AM05 run on monoclinic ordered Hf1.5Zr1.5N2O3 (Cm, no. 8) (remark: doubtful: it includes the strain energy of another functional's geometry) finished: formation energy = -2.68 eV/atom
r²SCAN run on tetragonal calcium lead hafnium oxide (CaPbHf2O6) (P4/mmm, no. 123) finished: theoretical smallest direct gap = 3.519 eV
LDA run on orthorhombic tin oxide (SnO) (Pmn21, no. 31) (remark: without LO-TO splitting) finished: highest zone-center phonon frequency = 473 cm-1
HSEsol run on Bi2ScIn3Sb2Te12, free-standing 2D crystal, strained +1.5% along both in-plane axes (remark: doubtful) finished: electron affinity = 5.12 eV
r²SCAN run on Ni8GeSi7 (Pm) finished: volume = 12.1 Å³/atom
GW (G0W0 from PBEsol) run on cubic CaTiO3 (Pm-3m, no. 221) finished: theoretical band gap = 3.50 eV; vs expt.: CaTiO3 (orthorhombic perovskite, Pnma): band gap = 3.46 eV
PBEsol run on cubic YScAuGa intermetallic (F-43m, no. 216) finished: density = 8.045 g/cm³, mean distance to the nearest neighbour = 2.994 Å, lattice constant a = 6.915 Å, mean distance from the Y site to its 8 nearest neighbours = 2.994 Å
PET-OMAD-S (machine-learned potential) run on monoclinic Al2Ga2N3As (Cm, no. 8) finished: formation energy = -0.56 eV/atom